Simulation summary

Q: What does DFT (PBEsol) give for CaNi2Ga2 [P4/nmm]?
A: The density of states N(E) averaged over approximately EF ± 0.2 eV is 0.612 states/eV per atom, the VRH shear modulus G is 23.24 GPa, the Hill Young's modulus EH is 64.62 GPa, the elastic stiffness coefficient c11 is 141.2 GPa, the elastic stiffness coefficient c12 is 54.36 GPa and the elastic stiffness coefficient c13 is 93.84 GPa.

Task: estimate the DFT (PBEsol) result for the (101) surface of Ni4Au3 [I4/mmm] (8.2 Å film).
Answer: density of states N(E) averaged over approximately EF ± 0.2 eV 1.395 states/eV per atom, spin polarization P close to the Fermi level -71.67 % and largest local spin magnetic moment μ_spin 0.710 μ_B

Q: What does TM give for a neutral O interstitial in La2Pd4InGe3 [P-4m2] (30-atom cell, from the pure elements) (remark: doubtful: it includes the strain energy of another functional's geometry)?
A: The defect formation energy is -2.7 eV.

Q: What does DFT (r2SCAN) give for the Ir₂MnHf₃ (110) surface [P4/mmm, no. 123] (film 9.2 angstroms in thickness)?
A: The density of states N(E) averaged over approximately EF ± 0.2 eV is 0.426 states/eV per atom, the spin polarization P close to the Fermi level is -16.53 % and the largest local spin magnetic moment μ_spin is 3.857 μ_B.

Task: estimate the hybrid DFT (HSE06) result for Sr₄CaCdPNBi₂ [P4mm, no. 99].
Answer: average volume per atom 30 Å³/atom

Q: What does DFT (r2SCAN) give for AgW₆ [R3̄, no. 148]?
A: The density of states N(E) averaged over approximately EF ± 0.2 eV is 0.525 states/eV per atom.

Task: estimate the r2SCAN+rVV10 result for ordered MoBr₃.₅Cl₀.₅ [Cm, no. 8].
Answer: mean nearest-neighbour distance of Br 2.517 angstrom and mean nearest-neighbour distance of Cl 2.374 angstrom

Task: estimate the PBEsol+U result for the Hf_V defect (site 2 of 3) in V₅Ba₅O₁₄ [P3̄m1, no. 164] (substituted fraction x = 1/5).
Answer: density of states N(E) averaged over approximately EF ± 0.4 eV 0.269 states/eV per atom, spin polarization P close to the Fermi level 95.12 %, total spin magnetic moment of the cell 6.003 μ_B and largest local spin magnetic moment μ_spin 2.243 μ_B

Q: What does rev-vdW-DF2 give for the Ir₃Ta (0001) surface [R3̄m, no. 166] (film 17.8 angstroms in thickness)?
A: The density of states N(E) averaged over approximately EF ± 0.2 eV is 0.566 states/eV per atom.

Q: What does DFT (r2SCAN) give for CaPd2Sb [Pnma]?
A: The average volume per atom is 21 Å³/atom.

Q: What does SG4 give for the Zr_Hf defect in CuTiHf [P4/mmm, no. 123] (substituted fraction x = 1/8)?
A: The density of states N(E) averaged over approximately EF ± 0.4 eV is 0.727 states/eV per atom.

Q: What does DFT (PBEsol) give for Ag₂SrS₂ [P3̄m1, no. 164]?
A: The elastic stiffness coefficient c13 is 44.80 GPa, the elastic stiffness coefficient c33 is 102.7 GPa, the elastic stiffness coefficient c44 is 22.44 GPa, the polycrystalline Poisson's ratio ν (Hill average) is 0.323, the polycrystalline longitudinal sound velocity is 4.204 km s⁻¹ and the S-wave velocity of the polycrystalline material is 2.151 km s⁻¹.

Task: estimate the hybrid DFT (HSE06) result for the Cd_Cu defect (next to 1 Co, 1 Cu and 6 Sn) in Sn₆Cu₃Au₂Co [P3m1, no. 156] (substituted fraction x = 1/9).
Answer: density of states N(E) averaged over approximately EF ± 0.4 eV 0.352 states/eV per atom

Q: What does BEEF-vdW give for the Sc_Ca defect in Pd₆Ca₂As₃ [P31m, no. 157] (substituted fraction x = 1/6)?
A: The density of states N(E) averaged over approximately EF ± 0.4 eV is 0.384 states/eV per atom.

Q: What does GAM give for V₂PbSrBaO₈ [R3m, no. 160]?
A: The electron band mass is 1.22 mₑ.

Task: estimate the DFT (PBEsol) result for the F_B defect in AlB₂ [P6/mmm, no. 191] (substituted fraction x = 1/36) (remark: doubtful).
Answer: energy of substitution 1.3 eV

Q: What does PET-OMat-S (machine-learned potential) give for SnGe₂Te₆ [C2/c, no. 15]?
A: The VRH shear modulus G is 7.19 GPa, the Hill Young's modulus EH is 18.73 GPa, the polycrystalline Poisson's ratio ν (Hill average) is 0.302, the polycrystalline longitudinal sound velocity is 2.120 km s⁻¹, the S-wave velocity of the polycrystalline material is 1.130 km s⁻¹ and the Debye temperature from elastic constants is 116.3 K.

Q: What does HSE12s give for the ordered AlP₀.₄Sb₀.₆ (100) surface [I4̄m2, no. 119] (film 6.2 angstroms in thickness)?
A: The calculated minimum direct band gap is 0.641 eV.

Q: What does DFT (r2SCAN) give for the neutral V_Ni defect (next to 6 Cu, 2 Ga and 4 Ni) in GaCu₂Ni₃ [Cmmm, no. 65] (relative to the pure elements, supercell of 36 atoms)?
A: The defect formation energy is 1.2 eV.

Q: What does DFT (PBEsol) give for a slab cut parallel to the (001) plane of MnKO₄ (t ≈ 11 Å, outermost O atoms replaced with S)?
A: The mean nearest-neighbour distance is 1.837 angstrom, the thickness d from the bottommost to the topmost atom is 11.36 angstrom and the distance from a substituted site to the nearest host atom in the film is 2.006 angstrom.

Task: estimate the vdW-DF2 result for the H_O defect in IrO₂ [Pa3̄, no. 205] (with 3.12% hydrogen).
Answer: density of states N(E) averaged over approximately EF ± 0.4 eV 0.598 states/eV per atom

Q: What does DFT (r2SCAN) give for the Au_Pd defect in PdIrHf₄ [P4/mcc, no. 124] (substituted fraction x = 1/4)?
A: The a-axis lattice constant is 6.519 angstrom, the cell parameter along the c axis is 5.561 angstrom, the mean distance between the dopant and its 10 nearest neighbours is 2.856 angstrom and the atomic volume change ΔΩ/Ω0 is 0.518 %.

Q: What does SevenNet-0 (machine-learned potential) give for the neutral V_H defect (site 3 of 5) in InNH₅OF₄ [P1̄, no. 2] (relative to the pure elements, supercell of 24 atoms)?
A: The defect formation energy is 2.5 eV.

Q: What does DFT (LDA) give for CdK₂Cs₂As₂ [R3̄m, no. 166]?
A: The formation energy per atom is -0.4 eV/atom.

Q: What does DFT (r2SCAN) give for W substituting for Pu in PuZn2 [Fd-3m] (1 in 8)?
A: The density of states N(E) averaged over approximately EF ± 0.4 eV is 1.013 states/eV per atom, the spin polarization P close to the Fermi level is 46.20 %, the total spin magnetic moment of the cell is 40.35 μ_B and the largest local spin magnetic moment μ_spin is 5.173 μ_B.

Task: estimate the DFT (r2SCAN) result for S substituting for P (site 1 of 2) in SrP [P-62m] (1 in 18).
Answer: energy of substitution -0.6 eV

Task: estimate the r2SCAN+D3(BJ)-ATM result for the neutral V_Ta defect (8-fold site) in WTa₈ [I4/mmm, no. 139] (27-atom host supercell, W-rich regime).
Answer: defect formation energy 3.3 eV

Task: estimate the hybrid DFT (HSE06) result for InZr₃ [P6₃/mmc, no. 194] (remark: doubtful: it includes the strain energy of another functional's geometry).
Answer: formation energy per atom -0.3 eV/atom

Task: estimate the DFT (r2SCAN) result for the Cu_Ge defect (next to 4 Ge, 1 Nb, 5 Si and 4 Ti) in NbTi₃Ge₅Si₃ [P2, no. 3] (substituted fraction x = 1/15).
Answer: energy of substitution 0.7 eV

Q: What does DFT (PBEsol) give for a slab cut parallel to the (112̄0) plane of In₂AuNi (t ≈ 8 Å, outermost In atoms replaced with Al)?
A: The work function φ is 4.5 eV.

Q: What does SG4 give for the (100) surface of KBH4 [P42/nmc] (9.3 Å film)?
A: The γ_surf is 0.2 J m-2.

Q: What does DFT (r2SCAN) give for the neutral In_I defect (site 1 of 3) in In₄TlI₅ [R3̄m, no. 166] (30-site supercell)?
A: The total spin magnetic moment of the cell is 2 μ_B and the largest local spin magnetic moment μ_spin is 0.382 μ_B.